compound & space group & system & theory & remark & result \\
\hline
MoPt5Cu4 & P4/mmm & - & DFT-PBEsol & - & density of states within about 0.2 eV of the Fermi energy 0.781 states/eV per atom; Voigt–Reuss–Hill shear modulus 91.15 GPa; aggregate Young's modulus Y (VRH) 242.3 GPa; single-crystal elastic constant C11 392.3 GPa; single-crystal elastic constant C12 141.0 GPa; single-crystal elastic constant C13 199.9 GPa \\
Hf3Zr3MnSn2 & P-62m & As substituting for Sn, 16.7% As & r2SCAN+rVV10 & - & density of states within about 0.4 eV of the Fermi energy 0.924 states/eV per atom \\
monoclinic InAt3 & C2/m & - & r2SCAN+D3(BJ) & - & directionally averaged hole effective mass (harmonic mean) 0.959 m_0 \\
hexagonal LaPdP & P63/mmc & (11-20) facet, film 6.3 angstroms in thickness & DFT-PBEsol & - & γ_surf 1.4 J/m² \\
Rh3Ga5 & P-1 & Ge substituting for Ga (site 3 of 5), 1 in 20 & hybrid DFT (HSE06) & - & ΔE_sub 0.5 eV \\
monoclinic CrWN2 & Cm & P-for-N substitution (site 2 of 2), site fraction 1/16 & DFT-PBEsol & - & cell parameter a 4.975 Å; unit cell dimension b 2.891 Å; unit-cell edge length c 5.533 Å; average bond length at the dopant site (6 nearest neighbors) 2.334 Å; relative variation of the volume per atom 2.447 % \\
monoclinic CoCuF6 & C2/m & Cd-for-Cu substitution, site fraction 1/4 & rVV10 & doubtful & ΔE_sub -1.8 eV \\
hexagonal CaAuSb & P63mc & (11-20) facet, film 7.0 angstroms in thickness & rVV10 & - & E_vac − E_CBM 4.0 eV \\
cubic TlPdF3 & Pm-3m & neutral interstitial F, 40-atom simulation cell & PBEsol+DMFT & - & largest paramagnetic-state d-shell local moment at long times 1.815 μB; largest instantaneous d-shell moment m_inst 1.862 μB \\
orthorhombic Al5Sb3Se3 & Pmm2 & Ga-for-Al substitution (next to 3 Sb and 1 Se), site fraction 1/20 & HISS & - & theoretical max. energy gap near E_F 1.745 eV; theoretical gap between the highest occupied and lowest unoccupied levels 1.745 eV \\
hexagonal CuAuO2 & P63/mmc & (10-10) facet, film 12.9 angstroms in thickness & optPBE-vdW & doubtful & vacuum work function 6.0 eV \\
auricupride (AuCu3) & - & - & hybrid DFT (HSE06) & - & density of states within about 0.4 eV of the Fermi energy 0.225 states/eV per atom \\
monoclinic Pb4GeTe5 & C2/m & neutral Pb vacancy (site 2 of 2), 30-atom cell, μ_i = μ_i(pure element) & DFT (r2SCAN) & - & formation enthalpy 1.9 eV \\
Sr3Pd2Ge4 & - & (110) film, thickness t ≈ 8 Å (ordered-cell indices), Cu substitution at the outermost Pd sites & DFT (r2SCAN) & - & vacuum work function 3.3 eV \\
monoclinic Ga4SiO8 & C2/m & - & HISS & - & theoretical direct band gap 5.798 eV \\
triclinic HgHI & P1 & - & PET-OMat-S+D3(BJ) (machine-learned potential) & - & volume per atom 30 Å³/atom \\